Calculated properties

Crystal	System	Theory	Mean Co-O bond length [Å]	Mean Co-N bond length [Å]	Shortest intermolecular H-H contact [Å]	Shortest intermolecular C-H contact [Å]	Shortest intermolecular N-H contact [Å]	Shortest intermolecular Co-C contact [Å]
solid Co(C8H15N2O)2 (C8H15N2O has SMILES CC([O-])=C(C)N=NC(C)(C)C)	molecular crystal, space group P21212, 6 formula units per primitive cell	rev-vdW-DF2	1.913	1.910	2.02	2.73	2.74	3.85